Computed values

Q: What does PBEsol give for Pt4Ni (I4/m)?
A: The E_f is -0.03 eV atom⁻¹.

Task: estimate the r2SCAN result for Y3Au2Ag3 (No. 189).
Answer: E_f -0.59 eV atom⁻¹

Q: What does r2SCAN+SOC give for Y4AgAl3 (No. 123) (remark: doubtful: it includes the strain energy of another functional's geometry)?
A: The E_f is -0.43 eV atom⁻¹.

Task: estimate the PBEsol result for La2Ir2Pt4Zn (No. 12).
Answer: E_f -0.58 eV atom⁻¹

Task: estimate the MACE-MPA-0 (machine-learned potential) result for ScTaAu8 (No. 83).
Answer: E_f -0.26 eV atom⁻¹

Q: What does r2SCAN give for Pb2SeO4F2 (No. 15)?
A: The E_f is -1.56 eV atom⁻¹.

Task: estimate the HSE06 result for Fe5Co3PtNi (No. 99) (remark: doubtful: it includes the strain energy of another functional's geometry).
Answer: E_f -0.39 eV atom⁻¹

Task: estimate the MACE-MPA-0+D3(BJ) (machine-learned potential) result for LuHOSe (P21/m).
Answer: E_f -2.13 eV atom⁻¹

Task: estimate the r2SCAN result for TaNiGe (No. 62).
Answer: E_f -0.45 eV atom⁻¹

Q: What does r2SCAN+D3(BJ) give for Ag2Cu2Al (No. 156) (remark: doubtful: it includes the strain energy of another functional's geometry)?
A: The E_f is 0.05 eV atom⁻¹.

Task: estimate the BEEF-vdW result for La2Zn6Ge3 (No. 189) (remark: doubtful: it includes the strain energy of another functional's geometry).
Answer: E_f -0.43 eV atom⁻¹

Task: estimate the r2SCAN result for SrCa3Ru2Ga2 (No. 8).
Answer: E_f -0.24 eV atom⁻¹

Q: What does HSE06 give for HfPtPd2 (No. 139) (remark: doubtful: it includes the strain energy of another functional's geometry)?
A: The E_f is -1.04 eV atom⁻¹.

Task: estimate the HSE06 result for Ba3Au4Cu2 (No. 12) (remark: doubtful: it includes the strain energy of another functional's geometry).
Answer: E_f -0.54 eV atom⁻¹

Task: estimate the MACE-MPA-0 (machine-learned potential) result for Hf2NiAsP (No. 194).
Answer: E_f -1.04 eV atom⁻¹

Task: estimate the vdW-DF2 result for BaZnCl4 (No. 60) (remark: doubtful: it includes the strain energy of another functional's geometry).
Answer: E_f -2.14 eV atom⁻¹